| Crystal | Symmetry | System | Method | Remark | Result |
|---|---|---|---|---|---|
| monoclinic HfO2 | #14 | interstitial potassium atom (K_i) | HSE06 hybrid DFT | the carriers may be the host's own; a lower state may be missing; this method missed its lab check on levels | PL band width W(300 K) for hole capture by the 0 state 0.50 eV |
| gaseous BiCl | - | name: bismuth monochloride | r2SCAN-D4//ωB97X-D3(BJ) | not checked against measurements | vertical IE 8.27 eV; adiabatic ionization potential 8.27 eV; vertical first electron affinity 1.39 eV; adiabatic electron affinity (EA_a) 1.59 eV; E(neutral) − E(anion) at the anion's equilibrium geometry 1.60 eV |